First-principles data

Within MACE-MPA-0 (machine-learned potential), trigonal NbVW (P3m1, no. 156) is found to have a second-order elastic constant C44 of 95.93 GPa, a Poisson's ratio (Hill) of 0.370, a longitudinal sound velocity vl (polycrystalline) of 5.352 km s⁻¹, a polycrystalline transverse sound velocity of 2.432 km s⁻¹ and a θD from elastic constants of 324.4 K.
cubic Ti₂TaAl (Fm-3m, no. 225) was studied in DFT-PBEsol, where its second-order elastic constant C44 equals 81.21 GPa, its orientationally averaged unscreened plasma frequency equals 4.233 eV, its direction-averaged ρλ equals 9.492 10⁻¹⁶ Ω m², its Poisson's ratio (Hill) equals 0.327, its longitudinal sound velocity vl (polycrystalline) equals 5.332 km s⁻¹ and its polycrystalline transverse sound velocity equals 2.701 km s⁻¹.